Calculated properties

formula & system & functional & remark & result \\
\hline
perovskite CaTiO3 with 2 Ca replaced by Sr and 2 Ti by Hf in a supercell of 8 formula units & single special quasi-random cell, stress-free bulk, Cc & r2SCAN+rVV10 & not checked against measurements & O character of the VBM 0.95; fractional contribution of titanium to the conduction band edge 0.86; fractional contribution of oxygen to the conduction band edge 0.06; fractional contribution of hafnium to the conduction band edge 0.05 \\
rutile TiO2 codoped with 1 Mg_Ti and 1 W_Ti per 16 f.u. & lowest-energy configuration found, zero stress, space group Fmm2 & r2SCAN+rVV10 & not checked against measurements & O character of the VBM 0.97; fractional contribution of titanium to the conduction band edge 0.95; fractional contribution of oxygen to the conduction band edge 0.05 \\